DFT results

With r²SCAN, we obtain for a (110) slab of Al5InZn4S12 in P1, triclinic a surface formation energy of 0.56 J/m2.
With r²SCAN, we obtain for RuAsP in P21/c a crystallographic density D_x of 7.31 g/cc, an energy relative to competing phases of 11 meV/atom and a cohesive energy (E_coh) of 4.74 eV atom⁻¹. As measured, RuAsP (loellingite, Pnnm) has a density of 7.41 g/cm³ (298 K).